Calculated properties

silanol-terminated SiO2 (α-cristobalite, (101) face) with 4.9 single ≡Si–OH sites per nm², C atom (in a molecule with no bond to the surface; bonded to 3 H and Si; one of 2 alike) of intact adsorbed SiMe2(OMe)2, surface coverage 0.61 nm⁻² by r2SCAN ΔSCF on r2SCAN+rVV10 geometries (remark: its lab check passed, but had no case like this) -> C 1s core-level binding energy (CLBE, from the surface's pre-adsorption vacuum level, aligned to one measured peak) 290.07 eV
surface-hydroxylated anatase TiO2(001) (4.7 OH_t/nm²), C atom (bonded to 3 H and C) of intact adsorbed Si(nPr)(OMe)3, surface coverage 0.78 nm⁻² by HSE06 ΔSCF on r2SCAN+rVV10 geometries (remark: its lab check passed, but had no case like this; the real surface's full reconstruction is left out) -> C 1s core-level binding energy (CLBE, from the surface's pre-adsorption vacuum level, aligned to one measured peak) 290.24 eV
hydroxylated m-ZrO2(001) at a bridging OH coverage of 7.5 nm⁻², C atom (in C7H12HfNO; bonded to 3 H and N; one of 2 alike) of the adsorbed product of the step O-Hf(C5H5)(NMe2)2* + H2O → O-Hf(C5H5)(NMe2)(OH)* + HNMe2 (earlier: HfCp(NMe2)3 binds at O-H and loses NMe2 as HNMe2), surface coverage 0.93 nm⁻² by r2SCAN ΔSCF on r2SCAN+rVV10 geometries (remark: its lab check passed, but had no case like this; the product may have lower forms) -> C 1s core-level binding energy (CLBE, from the surface's pre-adsorption vacuum level, aligned to one measured peak) 290.27 eV
β-Si3N4(0001) with 6.0 NH2 and 6.0 NH per nm², C atom (in a molecule with no bond to the surface; bonded to 3 C and Ru; one of 3 alike) of intact adsorbed (2,4-dimethylpentadienyl)(ethylcyclopentadienyl)ruthenium, coverage 0.67 per nm² by HSE06 ΔSCF on r2SCAN+rVV10 geometries (remark: its lab check passed, but had no case like this) -> C 1s core-level binding energy (CLBE, from the surface's pre-adsorption vacuum level, aligned to one measured peak) 289.76 eV
clean Rh(111), C atom (in C2H6Si; bonded to 3 H and Si; one of 2 alike) of the adsorbed product of the step SiMe3* → SiMe2* + Me* (earlier: SiMe3(NMe2) dissociates at its bond to NMe2), surface coverage 1.01 nm⁻² by RPBE ΔSCF on r2SCAN+rVV10 geometries (remark: its lab check passed, but had no case like this; the product may have lower forms) -> C 1s core-level binding energy (CLBE, Fermi-level reference, aligned to one measured peak) 283.62 eV
hydroxylated α-Al2O3(0001) surface with 15.3 bridging OH groups per nm², C atom (in a molecule with no bond to the surface; bonded to O and Ru; one of 3 alike) of intact adsorbed tricarbonyl(1,3-cyclohexadiene)ruthenium, surface coverage 0.73 nm⁻² by HSE06 ΔSCF on r2SCAN+rVV10 geometries (remark: its lab check passed, but had no case like this; less sure, as electrons probably drifted into a level that the hole pulls down) -> C 1s core-level binding energy (CLBE, from the surface's pre-adsorption vacuum level, aligned to one measured peak) 292.57 eV
clean Mo(110), C atom (bonded to O and Co, and to 3 Mo of the surface; one of 4 alike) of intact adsorbed dicobalt hexacarbonyl tert-butylacetylene, surface coverage 0.65 nm⁻² by PBEsol ΔSCF on r2SCAN+rVV10 geometries (remark: its lab check passed, but had no case like this; partly dissociated, with a bond stretched by over 18%) -> C 1s core-level binding energy (CLBE, Fermi-level reference, aligned to one measured peak) 284.88 eV
bare (100) face of diamond, reconstructed 2×1 with symmetric dimers, surface C atom (bonded to 3 C, and to O of the adsorbate; 0.1 Å above the adsorbate-free surface's top heavy atom) beside reacted H2O (split into OH (on C) and H (on C)), surface coverage 0.99 nm⁻² by HSE06 ΔSCF on r2SCAN+rVV10 geometries (remark: other products may be lower) -> C 1s core-level binding energy (CLBE, from the surface's pre-adsorption vacuum level, aligned to one measured peak) 292.05 eV, C 1s BE shift from the substrate signal 1.05 eV